Task: estimate the BLYP result for RbMnCl3 (P4/mbm) (remark: not the ground state; doubtful).
Answer: hole conductivity effective mass (directional harmonic mean) 0.762 m_e

Q: What does r²SCAN+rVV10 give for TaGaOCl4 (C2)?
A: The hole conductivity effective mass (directional harmonic mean) is 0.792 m_e.

Task: estimate the HSE06 result for ordered Cd0.25Zn0.25Hg0.5Se0.75Te0.25 (Cm).
Answer: hole conductivity effective mass (directional harmonic mean) 0.161 m_e and CdHg3Se3Te–CdZn3Se3Te mixing energy (R3m endmembers as reference) 2.117 meV atom⁻¹

Task: estimate the PBEsol result for ordered Cs1.5K0.5TeCl4I2 (P-4m2).
Answer: hole conductivity effective mass (directional harmonic mean) 1.350 m_e, highest Γ-point phonon frequency of the simulation cell 264.6 1/cm and median of the energy distribution of optical transitions 4.541 eV